Relaxed structures from a DFT study of Co on Ga's site at the threading mixed (a+c) dislocation in GaN (P63mc)

They can include metastable forms and reference structures, such as a clean host or a free molecule. Learned potentials proposed many of the starting structures, and made any amorphous part.

The defect in the dipole's cell (CoGa335N336, charge -1, net moment 3 μB), relaxed in r2SCAN:
672
Lattice="19.2073 -19.3712 2.4399 18.9034 19.3712 -3.2153 0 0 10.3674" pbc="T T T"
N 16.953 11.996 -1.867
N 21.711 9.214 -1.771
N 20.17 11.984 -1.756
N 23.337 11.994 -1.791
N 15.479 14.845 -1.814
N 18.728 14.768 -1.66
Ga 13.676 10.171 -1.553
N 21.922 14.762 -1.636
Ga 28.061 7.429 -1.499
Ga 26.458 10.153 -1.369
N 20.63 17.535 -1.434
N 17.454 17.571 -1.446
Ga 16.893 10.121 -1.275
Ga 15.337 12.953 -1.32
Ga 24.923 7.42 -1.194
Ga 23.304 10.156 -1.176
Ga 24.941 12.911 -1.184
Ga 26.639 4.713 -1.113
Ga 18.55 7.352 -1.136
Ga 21.763 7.387 -1.079
Ga 20.117 10.133 -1.146
Ga 18.573 12.9 -1.128
Ga 21.775 12.906 -1.088
Ga 17.153 15.702 -1.003
Ga 20.343 4.613 -0.904
Ga 23.523 4.645 -0.928
Ga 20.358 15.672 -0.94
Ga 28.601 2.091 -0.773
Ga 25.47 1.911 -0.68
Ga 19.081 18.453 -0.718
Ga 35.325 0.987 -0.641
Ga 32.175 1.317 -0.613
Ga 19.147 1.823 -0.614
Ga 22.31 1.865 -0.621
Ga 30.318 -0.502 -0.475
N 32.576 4.82 -0.461
Ga 21.065 -0.927 -0.286
Ga 24.228 -0.889 -0.311
Ga 27.37 -0.807 -0.324
N 7.078 4.641 -0.281
Ga 34.133 3.81 -0.154
Ga 12.851 0.537 -0.121
N 10.351 4.575 -0.112
N 8.86 7.396 -0.063
Ga 26.218 -3.629 0.031
Ga 9.882 0.839 0.032
Ga 3.565 0.919 0.047
Ga 6.731 0.911 0.038
N 31.304 -4.39 0.113
N 10.521 10.208 0.098
Ga 29.492 -3.536 0.247
N 12.117 7.326 0.22
Ga 16.794 -3.801 0.319
Ga 5.441 3.695 0.26
Ga 8.652 3.664 0.33
N 29.584 4.783 0.296
Ga 28.024 -6.372 0.361
N 13.71 4.412 0.403
N 27.992 7.464 0.44
N 13.72 10.183 0.421
Ga 7.208 6.469 0.452
Ga 11.925 3.576 0.558
Ga 10.427 6.414 0.639
N 15.328 7.285 0.593
N 26.409 10.181 0.575
N 15.374 12.969 0.648
Ga 31.271 -6.28 0.722
N 12.201 -4.774 0.723
Co 31.256 3.99 0.708
N 16.916 10.124 0.691
Ga 15.397 -6.591 0.829
N 26.6 4.688 0.827
N 18.566 7.331 0.827
N 24.897 7.416 0.752
N 20.116 10.134 0.811
N 23.28 10.166 0.774
N 18.573 12.916 0.832
N 24.895 12.944 0.765
N 10.641 -7.439 0.881
N 17.133 4.506 0.935
Ga 29.628 6.569 0.879
N 21.763 7.374 0.875
Ga 12.08 9.209 0.865
N 21.751 12.927 0.865
N 33.481 -1.647 1.001
N 23.529 4.62 1.024
Ga 13.671 6.291 1.018
N 17.133 15.726 0.958
N 20.325 15.703 1.017
N 20.367 4.581 1.056
Ga 28.024 9.262 1.06
Ga 13.69 12.063 1.069
N 7.551 -7.392 1.237
Ga 13.844 -4.071 1.183
Ga 33.131 -3.521 1.245
N 28.64 2.003 1.169
Ga 15.274 9.178 1.189
N 19.044 18.493 1.236
Ga 12.274 -6.589 1.33
N 9.224 -4.667 1.266
N 35.365 1.029 1.317
N 32.251 1.336 1.327
N 19.172 1.779 1.345
N 22.336 1.831 1.337
N 25.498 1.869 1.277
Ga 26.516 6.529 1.32
Ga 24.883 9.246 1.345
Ga 16.931 11.984 1.349
N 30.292 -0.528 1.436
N 16.015 1.634 1.361
Ga 28.229 3.844 1.403
Ga 16.953 6.402 1.409
Ga 18.51 9.201 1.406
Ga 23.341 11.99 1.442
Ga 15.444 14.803 1.397
Ga 10.693 -9.247 1.497
N 6.159 -4.61 1.495
Ga 23.379 6.477 1.526
Ga 21.719 9.224 1.458
Ga 20.157 11.977 1.47
N 11.204 -1.987 1.565
N 24.248 -0.928 1.644
N 27.378 -0.859 1.624
Ga 15.619 3.505 1.6
Ga 20.194 6.451 1.555
Ga 18.7 14.746 1.561
Ga 21.902 14.746 1.593
N 8.059 -1.851 1.683
N 14.77 -1.362 1.711
N 17.909 -1.059 1.73
N 21.087 -0.967 1.671
Ga 35.137 -0.85 1.735
Ga 25.153 3.73 1.693
Ga 9.164 -6.509 1.779
Ga 10.83 -3.826 1.848
N 4.896 -1.834 1.758
N 12.834 0.566 1.809
Ga 18.819 3.652 1.753
Ga 22.007 3.697 1.778
N 34.125 3.872 1.788
Ga 17.427 17.538 1.777
Ga 20.6 17.513 1.793
Ga 32.094 -0.559 1.885
N 19.877 -3.751 2.025
N 23.036 -3.714 1.952
N 26.245 -3.677 1.993
N 3.594 0.942 2.003
N 6.757 0.938 1.993
N 9.897 0.88 1.984
Ga 27.173 1.034 1.997
N 23.069 -14.725 2.119
Ga 7.766 -3.711 2.133
Ga 17.676 0.828 2.113
Ga 20.814 0.909 2.088
Ga 23.98 0.949 2.057
Ga 30.404 1.644 2.059
Ga 33.856 2.02 2.107
N 19.901 -14.721 2.182
N 21.624 -6.488 2.191
N 24.817 -6.46 2.175
N 29.521 -3.566 2.199
N 5.468 3.719 2.219
N 21.629 -11.98 2.265
N 24.827 -11.969 2.251
N 23.269 -9.225 2.261
N 26.486 -9.197 2.321
N 28.057 -6.399 2.327
N 16.773 -3.882 2.256
Ga 4.629 -3.694 2.253
Ga 14.656 0.576 2.256
N 8.683 3.698 2.293
N 16.787 -14.655 2.362
N 18.472 -11.966 2.419
N 20.092 -9.246 2.355
N 18.474 -6.537 2.371
Ga 19.562 -1.885 2.446
Ga 22.725 -1.841 2.393
Ga 25.891 -1.79 2.389
Ga 29.067 -1.653 2.36
Ga 12.885 -1.41 2.41
Ga 9.707 -1.006 2.386
Ga 6.52 -0.932 2.45
N 7.231 6.488 2.413
Ga 19.603 -18.449 2.517
Ga 16.397 -2.035 2.537
Ga 3.345 -0.924 2.486
N 11.957 3.595 2.516
N 16.935 -9.252 2.611
N 30.974 3.679 2.556
N 10.463 6.431 2.606
Ga 21.471 -15.684 2.718
N 15.328 -11.925 2.731
N 31.338 -6.291 2.701
Ga 21.496 -4.623 2.694
Ga 24.675 -4.583 2.673
Ga 11.564 1.698 2.716
Ga 2.042 1.847 2.727
Ga 5.21 1.85 2.708
Ga 8.384 1.816 2.724
Ga 18.328 -15.673 2.824
Ga 23.219 -12.908 2.849
Ga 23.238 -7.371 2.846
N 15.338 -6.556 2.768
Ga 27.934 -4.491 2.802
Ga 32.586 4.662 2.783
N 29.537 6.529 2.825
N 12.116 9.2 2.838
Ga 20.055 -12.919 2.932
Ga 21.694 -10.154 2.934
Ga 24.873 -10.125 2.911
Ga 20.088 -7.411 2.949
Ga 26.444 -7.325 2.903
Ga 18.39 -4.684 2.86
Ga 7.096 4.614 2.94
Ga 28.084 -10.111 3.036
N 13.783 -9.233 3.001
N 13.725 -3.776 2.999
N 13.734 6.3 2.996
N 27.967 9.239 3.003
N 13.715 12.07 3.044
Ga 18.546 -10.164 3.109
Ga 29.678 -7.268 3.138
Ga 10.358 4.532 3.1
Ga 16.923 -12.884 3.153
N 12.197 -11.882 3.186
Ga 16.966 -7.441 3.23
N 33.113 -3.534 3.197
Ga 8.848 7.381 3.153
N 15.306 9.174 3.162
N 12.211 -6.524 3.27
Ga 15.317 -4.72 3.327
Ga 31.343 -4.411 3.344
N 26.445 6.485 3.266
N 24.85 9.232 3.292
Ga 10.488 10.199 3.31
N 16.953 11.996 3.317
Ga 15.405 -10.148 3.434
N 10.633 -9.202 3.437
N 28.074 3.728 3.352
N 16.978 6.381 3.375
Ga 12.078 7.302 3.43
N 18.524 9.196 3.368
N 21.71 9.215 3.412
N 20.169 11.985 3.427
N 23.337 11.994 3.392
N 15.48 14.843 3.37
N 15.541 3.521 3.534
Ga 29.678 4.732 3.522
N 20.18 6.427 3.512
N 23.337 6.447 3.478
N 18.728 14.768 3.524
N 21.922 14.762 3.548
Ga 13.809 -12.833 3.561
N 25.064 3.675 3.64
Ga 13.757 4.422 3.643
Ga 13.676 10.171 3.631
Ga 13.837 -7.446 3.665
N 9.102 -6.462 3.722
N 35.11 -0.813 3.688
N 18.769 3.621 3.711
N 21.946 3.653 3.732
Ga 28.047 7.44 3.681
N 20.631 17.535 3.75
N 17.455 17.571 3.737
N 10.734 -3.738 3.784
N 32.081 -0.568 3.82
Ga 15.295 7.294 3.804
Ga 26.454 10.158 3.814
Ga 12.263 -10.112 3.86
Ga 16.893 10.121 3.909
Ga 15.337 12.952 3.865
Ga 12.348 -4.729 3.968
N 20.756 0.859 4.041
N 23.908 0.892 4.013
N 27.084 0.964 3.959
N 30.285 1.346 3.987
Ga 18.549 7.352 4.047
Ga 24.917 7.421 3.989
Ga 20.116 10.133 4.038
Ga 23.302 10.157 4.008
Ga 24.94 12.912 4
Ga 10.706 -7.419 4.125
N 7.699 -3.66 4.08
N 17.625 0.788 4.062
N 33.842 2.091 4.057
Ga 17.087 4.557 4.148
Ga 26.618 4.711 4.07
Ga 21.761 7.387 4.104
Ga 18.573 12.9 4.055
Ga 21.775 12.906 4.095
N 4.58 -3.655 4.205
Ga 33.463 -1.72 4.215
N 14.619 0.55 4.19
Ga 17.153 15.702 4.181
Ga 20.358 15.672 4.244
N 22.669 -1.893 4.347
N 25.835 -1.852 4.344
N 28.975 -1.766 4.318
N 12.828 -1.328 4.346
N 9.648 -0.953 4.346
Ga 20.339 4.613 4.279
Ga 23.514 4.645 4.256
N 19.509 -1.939 4.401
N 3.298 -0.884 4.44
N 6.464 -0.886 4.406
Ga 28.586 2.087 4.404
N 19.633 -18.42 4.473
Ga 7.578 -7.392 4.476
Ga 9.254 -4.693 4.51
N 16.393 -2.113 4.488
Ga 35.332 0.98 4.545
Ga 25.466 1.909 4.501
Ga 19.082 18.453 4.466
N 21.445 -4.664 4.646
N 24.643 -4.62 4.633
Ga 32.202 1.264 4.564
Ga 15.991 1.711 4.583
Ga 19.146 1.822 4.57
Ga 22.308 1.864 4.563
N 21.491 -15.66 4.671
Ga 6.152 -4.626 4.73
Ga 30.313 -0.509 4.699
N 11.501 1.781 4.675
N 1.998 1.887 4.681
N 5.169 1.89 4.664
N 8.345 1.864 4.681
N 32.546 4.787 4.748
N 18.336 -15.639 4.774
N 23.231 -12.891 4.803
N 23.219 -7.387 4.801
N 18.315 -4.74 4.805
N 27.919 -4.547 4.773
Ga 11.151 -2.074 4.798
N 20.052 -12.901 4.882
N 21.682 -10.151 4.886
N 24.88 -10.122 4.869
N 20.045 -7.429 4.897
N 26.447 -7.343 4.867
Ga 8.026 -1.885 4.909
Ga 14.739 -1.283 4.948
Ga 21.065 -0.928 4.898
Ga 24.226 -0.89 4.873
Ga 27.367 -0.811 4.859
N 7.078 4.641 4.902
N 28.108 -10.113 5.002
Ga 4.866 -1.856 4.986
Ga 17.889 -0.998 4.952
Ga 34.149 3.797 5.018
N 16.903 -12.857 5.097
N 18.515 -10.16 5.054
N 29.713 -7.289 5.112
Ga 12.851 0.537 5.062
N 10.351 4.575 5.071
N 8.86 7.397 5.121
Ga 18.091 -17.503 5.231
N 16.9 -7.47 5.173
Ga 23.013 -3.679 5.178
Ga 26.216 -3.631 5.214
Ga 9.882 0.839 5.215
Ga 3.566 0.919 5.231
Ga 6.731 0.911 5.222
Ga 23.1 -14.752 5.348
N 15.202 -4.812 5.264
N 31.302 -4.39 5.294
Ga 19.864 -3.712 5.258
N 10.521 10.208 5.282
Ga 19.943 -14.756 5.416
N 15.352 -10.16 5.376
Ga 21.623 -6.463 5.423
Ga 24.801 -6.431 5.401
Ga 29.489 -3.541 5.428
Ga 5.441 3.695 5.444
N 12.117 7.326 5.404
N 13.747 -12.845 5.51
Ga 21.655 -11.992 5.497
Ga 24.835 -11.978 5.476
Ga 23.273 -9.216 5.49
Ga 26.473 -9.19 5.543
Ga 28.023 -6.374 5.545
Ga 16.794 -3.801 5.503
Ga 8.652 3.664 5.514
N 29.535 4.805 5.458
Ga 16.836 -14.704 5.601
Ga 20.116 -9.241 5.592
N 13.764 -7.478 5.605
Ga 18.494 -6.513 5.612
N 13.71 4.412 5.586
Ga 7.208 6.469 5.636
N 27.979 7.47 5.623
N 13.72 10.183 5.604
Ga 18.516 -11.989 5.657
Ga 11.924 3.576 5.742
N 12.197 -10.135 5.801
Ga 10.427 6.415 5.823
N 15.328 7.285 5.777
N 26.406 10.183 5.759
N 15.374 12.97 5.832
Ga 16.977 -9.272 5.851
Ga 31.271 -6.28 5.905
N 12.201 -4.773 5.907
Ga 31.183 4.08 5.857
N 24.892 7.417 5.935
N 16.916 10.124 5.875
N 24.895 12.945 5.949
Ga 15.382 -11.984 5.968
Ga 15.396 -6.591 6.012
N 26.595 4.689 6.012
N 18.566 7.331 6.011
Ga 12.08 9.209 6.049
N 20.115 10.135 5.995
N 23.279 10.166 5.958
N 18.572 12.917 6.015
N 21.75 12.927 6.049
N 10.639 -7.437 6.065
N 17.132 4.506 6.119
Ga 29.607 6.599 6.077
N 21.761 7.375 6.059
N 17.133 15.727 6.142
Ga 13.839 -9.275 6.245
N 33.486 -1.653 6.179
N 20.366 4.581 6.24
N 23.526 4.621 6.208
Ga 13.671 6.291 6.201
Ga 28.019 9.269 6.247
N 20.325 15.703 6.201
Ga 13.69 12.063 6.253
Ga 12.261 -11.939 6.427
N 7.549 -7.389 6.42
N 9.224 -4.666 6.45
Ga 13.844 -4.07 6.367
Ga 33.132 -3.526 6.43
N 28.643 2.011 6.351
Ga 15.274 9.178 6.373
N 19.045 18.493 6.42
Ga 12.273 -6.589 6.514
N 35.361 1.029 6.503
N 32.246 1.328 6.499
N 16.016 1.634 6.545
N 19.172 1.779 6.529
N 22.337 1.832 6.52
N 25.498 1.871 6.46
Ga 26.507 6.53 6.507
Ga 24.881 9.247 6.529
Ga 16.93 11.985 6.533
N 30.298 -0.535 6.621
Ga 28.207 3.844 6.612
Ga 16.953 6.402 6.593
Ga 18.509 9.201 6.59
Ga 21.718 9.225 6.642
Ga 23.34 11.991 6.626
Ga 15.443 14.806 6.582
Ga 10.69 -9.245 6.679
N 6.159 -4.609 6.679
N 11.204 -1.987 6.749
Ga 20.193 6.451 6.739
Ga 23.376 6.478 6.711
Ga 20.156 11.978 6.653
Ga 18.7 14.747 6.745
N 24.249 -0.927 6.828
N 27.381 -0.856 6.808
Ga 15.619 3.505 6.784
Ga 21.901 14.746 6.776
N 8.058 -1.851 6.867
N 4.896 -1.833 6.942
N 14.769 -1.363 6.894
N 17.909 -1.059 6.914
N 21.087 -0.967 6.855
Ga 35.14 -0.851 6.92
Ga 18.818 3.652 6.937
Ga 25.146 3.731 6.878
Ga 9.163 -6.507 6.962
Ga 10.829 -3.825 7.032
N 12.834 0.566 6.992
Ga 22.005 3.697 6.963
N 34.143 3.87 6.951
Ga 17.427 17.539 6.962
Ga 20.6 17.513 6.977
N 23.036 -3.714 7.135
Ga 32.113 -0.574 7.073
N 18.047 -17.456 7.185
N 19.876 -3.752 7.209
N 26.246 -3.675 7.176
N 3.594 0.942 7.186
N 6.757 0.938 7.176
N 9.897 0.881 7.167
Ga 23.98 0.95 7.241
Ga 27.168 1.036 7.185
Ga 30.37 1.5 7.209
N 23.069 -14.725 7.303
Ga 7.765 -3.711 7.317
Ga 17.676 0.827 7.296
Ga 20.814 0.909 7.272
Ga 33.846 2.023 7.294
N 19.899 -14.72 7.365
N 21.629 -11.98 7.448
N 24.827 -11.968 7.434
N 23.269 -9.225 7.444
N 21.624 -6.488 7.375
N 24.818 -6.459 7.359
N 16.772 -3.883 7.44
Ga 4.629 -3.693 7.437
N 29.52 -3.564 7.379
Ga 14.656 0.576 7.44
N 5.468 3.719 7.402
N 16.782 -14.652 7.543
N 20.092 -9.246 7.539
N 26.486 -9.197 7.505
N 28.058 -6.398 7.51
N 8.684 3.698 7.477
N 18.472 -11.967 7.603
N 18.473 -6.538 7.555
Ga 19.562 -1.886 7.63
Ga 22.725 -1.84 7.576
Ga 25.892 -1.789 7.573
Ga 29.063 -1.66 7.55
Ga 12.884 -1.409 7.594
Ga 9.707 -1.006 7.57
Ga 6.52 -0.932 7.633
N 7.232 6.488 7.596
Ga 19.604 -18.45 7.701
Ga 16.396 -2.036 7.721
Ga 3.345 -0.924 7.669
N 11.957 3.595 7.7
N 31.074 3.727 7.669
N 16.934 -9.255 7.794
N 10.463 6.431 7.79
Ga 21.47 -15.683 7.901
N 15.33 -11.932 7.911
N 31.339 -6.29 7.884
Ga 21.496 -4.623 7.878
Ga 24.675 -4.582 7.857
Ga 11.564 1.698 7.9
Ga 2.042 1.847 7.911
Ga 5.21 1.85 7.892
Ga 8.384 1.816 7.908
Ga 18.327 -15.673 8.006
Ga 23.22 -12.908 8.032
Ga 23.239 -7.371 8.029
N 15.338 -6.558 7.951
Ga 18.39 -4.685 8.044
Ga 27.934 -4.491 7.986
Ga 32.676 4.687 8.014
N 29.555 6.511 8.014
N 12.116 9.2 8.022
Ga 20.056 -12.919 8.115
Ga 21.694 -10.154 8.118
Ga 24.873 -10.125 8.095
Ga 20.088 -7.411 8.133
Ga 26.444 -7.324 8.086
Ga 7.097 4.614 8.124
Ga 28.084 -10.111 8.22
N 13.782 -9.238 8.185
N 13.725 -3.778 8.184
N 13.734 6.3 8.18
N 27.972 9.232 8.188
N 13.715 12.07 8.227
Ga 16.929 -12.885 8.341
Ga 18.547 -10.164 8.293
Ga 29.679 -7.268 8.322
Ga 10.358 4.532 8.284
Ga 8.849 7.381 8.337
N 15.306 9.174 8.346
N 12.189 -11.89 8.368
Ga 16.965 -7.442 8.414
N 33.112 -3.53 8.381
N 26.452 6.486 8.45
N 12.212 -6.526 8.454
Ga 15.317 -4.722 8.511
Ga 31.349 -4.413 8.531
N 28.113 3.743 8.545
N 24.852 9.23 8.476
Ga 10.488 10.199 8.494
Ga 15.407 -10.148 8.618
N 10.632 -9.205 8.621
N 16.979 6.381 8.559
Ga 12.079 7.302 8.613
N 18.524 9.196 8.552
Ga 13.82 -12.806 8.739
N 15.542 3.521 8.718
Ga 29.752 4.706 8.742
N 20.181 6.427 8.696
N 23.341 6.447 8.662
Ga 13.837 -7.449 8.848
N 25.079 3.678 8.824
Ga 13.758 4.422 8.827
N 9.103 -6.463 8.906
N 35.111 -0.811 8.872
N 18.771 3.621 8.895
N 21.952 3.655 8.917
Ga 12.262 -10.113 9.045
N 10.734 -3.739 8.968
N 32.086 -0.548 9.006
Ga 15.296 7.294 8.987
N 27.09 0.972 9.143
N 30.278 1.343 9.136
Ga 12.348 -4.73 9.152
N 17.625 0.788 9.246
N 20.757 0.86 9.225
N 23.911 0.895 9.196
N 33.838 2.099 9.24
Ga 10.706 -7.42 9.309
N 7.7 -3.66 9.263
Ga 17.088 4.557 9.332
N 4.579 -3.654 9.388
Ga 33.461 -1.704 9.409
N 14.619 0.55 9.373
N 22.671 -1.892 9.531
N 25.838 -1.848 9.527
N 28.978 -1.762 9.502
N 12.828 -1.328 9.53
N 9.648 -0.953 9.53
N 19.51 -1.938 9.585
N 3.298 -0.884 9.624
N 6.464 -0.886 9.59
N 19.632 -18.421 9.657
Ga 7.576 -7.39 9.661
Ga 9.254 -4.693 9.693
N 16.393 -2.113 9.672
N 21.446 -4.663 9.83
N 24.645 -4.618 9.817
Ga 15.991 1.711 9.767
N 5.169 1.89 9.847
N 21.493 -15.66 9.855
Ga 6.152 -4.625 9.914
N 11.501 1.781 9.858
N 1.998 1.887 9.864
N 8.346 1.864 9.865
N 18.342 -15.64 9.955
N 23.231 -12.891 9.987
N 23.22 -7.386 9.984
N 18.316 -4.739 9.989
N 27.922 -4.544 9.957
Ga 11.151 -2.074 9.982
N 20.054 -12.9 10.065
N 21.683 -10.15 10.069
N 24.88 -10.122 10.053
N 20.046 -7.428 10.081
N 26.448 -7.342 10.05
Ga 8.027 -1.885 10.093
Ga 14.739 -1.283 10.132
Ga 17.889 -0.998 10.135
N 18.517 -10.16 10.238
N 28.108 -10.112 10.186
Ga 4.866 -1.856 10.17
N 16.907 -12.858 10.283
N 29.713 -7.288 10.296
Ga 18.089 -17.503 10.415
N 16.901 -7.468 10.356
N 15.203 -4.812 10.448
Ga 19.865 -3.712 10.441
Ga 23.015 -3.678 10.362
Ga 23.101 -14.752 10.532
Ga 19.947 -14.756 10.6
N 15.357 -10.156 10.558
Ga 21.624 -6.462 10.607
Ga 24.802 -6.43 10.585
N 13.757 -12.834 10.67
Ga 21.656 -11.992 10.681
Ga 24.836 -11.977 10.66
Ga 23.274 -9.215 10.674
Ga 26.473 -9.189 10.726
Ga 16.847 -14.707 10.787
Ga 18.518 -11.988 10.843
Ga 20.117 -9.24 10.776
N 13.764 -7.478 10.788
Ga 18.495 -6.511 10.796
N 12.2 -10.138 10.983
Ga 16.98 -9.27 11.036
Ga 15.388 -11.976 11.158
Ga 13.84 -9.274 11.429
Ga 12.275 -11.943 11.616
N 18.047 -17.456 12.368
